Computed values

H_i defect in amorphous In-Ga-Zn oxide, cation ratio In:Ga:Zn = 1:3:6, Fermi energy at EC, chemical potential set by ½H₂; HISS (remark: a learned potential made the glass; not checked against measurements); standard deviation over samples of the formation energy at the most stable site (charge +1) 0.17 eV; standard deviation over samples of the formation energy at the most stable site (charge -1, counting only the hydride at -1) 0.37 eV